Simulation summary

the reaction Si2Cl6* → SiCl2SiCl3* + Cl* on Ni/Si-terminated NiSi(111) precovered with 1.9 dmap per nm², 1.54 nm² cell, dmap: 1-dimethylamino-2-propoxide by rev-vdW-DF2 (remark: this method missed its lab check on clean surfaces' barriers; the layer has a lower arrangement that the search missed; the saddle is mainly another motion than the bond's breaking) -> forward barrier E_a,fwd, referenced to the adsorbed reactant 0.49 eV, transition-state energy referenced to the vapor-phase reactant -0.08 eV
monoclinic HfO2 (P21/c), vacancy of O next to a vacancy of O, on the O site with 4 Hf neighbours at a mean 2.20 Å and the O site with 3 Hf neighbours at a mean 2.08 Å, net spin 1 μB at charge +1 and 0 μB at charge 0 by r2SCAN meta-GGA (remark: the host also self-traps holes; such barriers missed their lab check, and real ones can be far lower) -> hole capture barrier E_b (classical, CCD, initial charge state q = 0) 2.48 eV, E_b (Marcus), hole capture, q = 0 2.47 eV
OH-terminated α-quartz SiO2(0001) with 9.7 geminal OH groups per nm², ordered monolayer of the silanetriol C7H10O3Si (O-H* + R-Si(OH)3 → O-Si(OH)2R* + H2O, R = benzyl), coverage 4.87 molecules nm⁻², 2 per surface cell by rev-vdW-DF2 (remark: not checked against measurements; the silanes aren't cross-linked; includes a rearrangement of the surface) -> energy change per molecule on reaction of the gas with the uncoated surface (negative if energy is released) -0.69 eV, area-normalized reaction energy with respect to the uncoated substrate and the vapor (negative values favorable) -3.4 eV/nm²
B atom migration along the coincidence-matched Cu(111)/TiN(111) heterointerface with Ti-terminated TiN, 4:3 lattice match, 30° rotation, strains of -2.4% and -2.4% in TiN by RPBE (remark: the same calculation in r2SCAN missed its lab check; an idealized interface) -> ΔE_sub of B relative to the most stable B state there 0.48 eV, interstitial boron energy relative to the most stable boron state there 0.00 eV
amorphous indium-gallium oxide (2:1 In:Ga), O atom (bonded to 2 In and 1 Ga at 1.84 to 2.11 Å), no defects, quench #3 by r²SCAN with semicore states (remark: such values missed their lab check; a learned potential made the glass; the sign means little, as η is near 1) -> nuclear quadrupole coupling constant C_Q of ¹⁷O -4.09 MHz
Al(N(CH3)3) adsorbed on Al/Ru-terminated RuAl(110) by RPBE//rev-vdW-DF2 (remark: the same calculation in rev-vdW-DF2 missed its lab check) -> formation energy relative to Al(s), CH4(g), NH3(g) and H2(g) 1.85 eV
substitutionally Ge-doped InAlP2 (P-4m2, 3.12% of P sites, 6.8×10²⁰ cm⁻³), non-SOC calculation, ordered alloy host at its undoped r2SCAN lattice constants, periodic neutral impurity array by r2SCAN meta-GGA (remark: not checked against measurements) -> conduction-band shift ΔE_c relative to the undoped crystal, aligned at the host cores 0.022 eV, retained spectral weight at the conduction band minimum (CBM) 99 %, projection of the CBM state onto Ge 0.9 %, difference in conduction band edge energy between spin channels (minority minus majority) 0.011 eV
α-aluminum(III) oxide (R-3c), Mg(Al)-F(O) associate, charge -1, spin 1/2, about C1 symmetry, nucleus: O with 4 Al at 1.82 to 2.04 Å, 2.04 Å from the atom with the most spin by HSE06 hybrid DFT (remark: this charge is never the stable one) -> PAW-sphere p spin population of the atom 0.044 electrons
amorphous In-Ga-Zn oxide (In:Ga:Zn = 2:1:2), Zn atom (bonded to 4 O at 1.92 to 2.05 Å), defect-free, quenched sample 7 by LAK on r²SCAN geometries (remark: such values missed their lab check; a learned potential made the glass) -> zinc-67 quadrupolar coupling C_Q 24.3 MHz
beta-carborundum, N(i) defect, spin magnetic moments of 1 and 0 μB in charge states +2 and +1, respectively by HSE06 hybrid DFT (remark: the spin is unsure) -> (+2/+1) CTL above the VBM 0.41 eV, (+2/+1) CTL below the CBM 1.82 eV
amorphous gallium-zinc oxide (5:1 Ga:Zn), O atom (neighbours Ga at 1.80 Å (which has 4 O), Ga at 1.81 Å (4 O); 3.35 Å from the defect) at an O vacancy (charge 0; the missing O was bonded to 3 Ga; nearest metals Ga at 1.5 Å, Ga at 1.7 Å, Ga at 2.4 Å, Ga at 3.1 Å and Ga at 3.4 Å) by HSE06 ΔSCF on r²SCAN geometries (remark: not checked against measurements; a learned potential made the glass) -> O 1s chemical shift in binding energy, referenced to the average of all O sites in the defect-free film -0.85 eV
gaseous ZrF3(AsH3), name: (arsine)trifluorozirconium by ωB97M-V//ωB97X-D3(BJ) (remark: not checked against measurements) -> adiabatic EA (anion relaxes to weakly associated fragments) 0.89 eV
wurtzite Al0.67Sc0.33N(0001) grown on Pt(111) and capped with Au(111), under short-circuit conditions, 8 cation planes thick, ordered alloy with zigzag chains of the rarer cation, fcc Pt and fcc Au strained to fit the film, abrupt single-domain model, at the top electrode by RPBE on r²SCAN+rVV10 geometries (remark: the same calculation in r2SCAN+rVV10 missed its lab check; includes any change in the interface's bonding) -> electron barrier change ΔΦ_n upon polarization switching (away from the electrode minus toward it) 0.79 eV
interstitial H in amorphous In-Ga-Zn oxide (In:Ga:Zn = 2:3:1) by DD-PBE0 (remark: a learned potential made the glass; not checked against measurements; in r2SCAN it would probably ionise first at some sites) -> standard deviation of the minimum single-jump activation energy across sites (H hopping among metals, charge -1) 0.32 eV
Ga2O3 in the amorphous state, Ga atom (bonded to 5 O; 3.06 Å from the defect) at interstitial H (charge +1; as a hydroxyl; nearest metals Ga at 2.3 Å, Ga at 2.3 Å, Ga at 2.5 Å, Ga at 2.5 Å and Ga at 3.1 Å) by LAK on r²SCAN geometries (remark: such values missed their lab check; a learned potential made the glass) -> ⁷¹Ga quadrupole coupling constant (C_Q) -19.2 MHz
otherwise H-covered Si(110), those unreacted Si-H bonds that were held in place (9 per cell) around the step SiH2CH3* → SiH* + CH4(g) (at two bonded surface atoms (Si-SiH2CH3 and Si-H)), 1.3 nm² cell by finite-field PBEsol (remark: not checked against measurements; the product may have lower forms; each bond is taken as a local mode) -> total IR intensity of their stretching modes after the reaction step (electric field normal to the surface) 47 km/mol